Simulation summary

According to transition-state theory on HSE06-D3(BJ)//r2SCAN+rVV10, the reaction [C4H9O3P]H* + MoO2Cl2 → [C4H9O3P]MoO2Cl* + HCl at a full inhibitor layer of butylphosphonic acid (bound by BuPO3H2 + OH* → PC4H10O3* + H2O; 3.4 per nm²), less one molecule per cell, on amorphous SiO2 with 4.1 OH/nm² (lateral cell area 1.45 nm², under 10 Pa of gas) (remark: not checked against measurements; a chelated product may be lower; one patch of a glass that a learned potential made; the slab has a lower form; with estimated vibrations) has an E_A (Arrhenius) for volatile product desorption at 400 °C of 0.33 eV and a lg(k_des/s⁻¹) for gaseous product desorption, T = 400 °C of 12.6.